First-principles data

compound, system, functional, remark, forward activation barrier from the adsorbed reactant [eV]
reaction MoH2Cp2* → MoHCp2* + H* on Mo(110) precovered with 10.3 CO per nm², 1.75 nm² cell, RPBE//rev-vdW-DF2, "an adsorbate's ring lies on the surface, and has nearly left its metal; an adsorbed state may be short-lived; the reactant is unbound in this method, so this means little", 0.59